{"compound": "Sr2RhF8", "space_group": "C2/m", "system": "(20-1) surface plane, terminated by F over F and Sr", "method": "DFT (r2SCAN)", "outward displacement of the outermost F atoms relative to the slab centre [Å]": 0.10}
{"compound": "Hf6C5N", "space_group": "C2/m", "system": "(10-1) surface plane, terminated by Hf6C5N over Hf6C5N", "method": "DFT (r2SCAN)", "outward displacement of the outermost Hf atoms relative to the slab centre [Å]": -0.10, "outward displacement of the outermost C atoms relative to the slab centre [Å]": -0.01, "outward displacement of the outermost N atoms relative to the slab centre [Å]": -0.04}
{"compound": "L-antimony(III) oxyfluoride", "system": "(001) surface plane, terminated by Sb over O", "method": "r2SCAN+rVV10", "outward displacement of the outermost Sb atoms relative to the slab centre [Å]": -0.11}
{"compound": "InAlSb2", "space_group": "I-42d", "system": "(101) surface plane, terminated by half a layer of Sb over In", "method": "r2SCAN+rVV10", "outward displacement of the outermost Sb atoms relative to the slab centre [Å]": -0.26}
{"compound": "RbMnO2", "space_group": "P-1", "system": "(110) surface plane, terminated by Rb over Rb", "method": "r2SCAN+U", "outward displacement of the outermost Rb atoms relative to the slab centre [Å]": -0.02}
{"compound": "CrTaF6", "space_group": "I4/mmm", "system": "(001) surface plane, terminated by F over CrTaF4", "method": "DFT (r2SCAN)", "outward displacement of the outermost F atoms relative to the slab centre [Å]": -0.04}
{"compound": "Cs3B6H12Se4Br", "space_group": "P63mc", "system": "(11-20) surface, ending in 2 H over Cs", "method": "DFT (r2SCAN)", "outward displacement of the outermost H atoms relative to the slab centre [Å]": -0.01}
{"compound": "Cu3VTe2Se2", "space_group": "Cmm2", "system": "(010) surface plane, terminated by half a layer of Cu over Se", "method": "DFT (r2SCAN)", "outward displacement of the outermost Cu atoms relative to the slab centre [Å]": -0.36}
{"compound": "chromium pentafluoride", "space_group": "Pbcm", "system": "(100) surface plane, terminated by F over 2 F", "method": "r2SCAN+U+rVV10", "outward displacement of the outermost F atoms relative to the slab centre [Å]": 0.04}
{"compound": "Ca3Pd2", "space_group": "R-3", "system": "(11-26) surface plane, terminated by Ca (out of Ca3Pd) over Ca2Pd (out of Ca3Pd) and Ca3Pd4", "method": "DFT (r2SCAN)", "outward displacement of the outermost Ca atoms relative to the slab centre [Å]": -0.21}
{"compound": "RuMo2S4", "space_group": "P-1", "system": "(010) surface plane, terminated by S over MoS", "method": "DFT (r2SCAN)", "outward displacement of the outermost S atoms relative to the slab centre [Å]": 0.04}
{"compound": "TiTaGeC", "space_group": "P63mc", "system": "(10-10) surface plane, terminated by Ge (out of TiTaGe) over TiTa (out of TiTaGe) and 2 C", "method": "DFT (r2SCAN)", "outward displacement of the outermost Ge atoms relative to the slab centre [Å]": 0.00}
{"compound": "Ba2ZnF6", "space_group": "Cmce", "system": "(001) surface, ending in half a plane of F over F", "method": "DFT (r2SCAN)", "outward displacement of the outermost F atoms relative to the slab centre [Å]": -0.01}
{"compound": "spinel MgRh2O4", "space_group": "Fd-3m", "system": "(110) surface plane, terminated by half a layer of O over half a layer of Rh, half a layer of O and MgRhO2", "method": "DFT (r2SCAN)", "outward displacement of the outermost O atoms relative to the slab centre [Å]": -0.06}
{"compound": "VOF3", "space_group": "P21/c", "system": "(001) surface, ending in F over F", "method": "r2SCAN+rVV10", "outward displacement of the outermost F atoms relative to the slab centre [Å]": 0.00}
{"compound": "Y5Al2Sb", "space_group": "I4/mcm", "system": "(101) surface plane, terminated by half a layer of Y over Y and Al", "method": "DFT (r2SCAN)", "outward displacement of the outermost Y atoms relative to the slab centre [Å]": -0.22}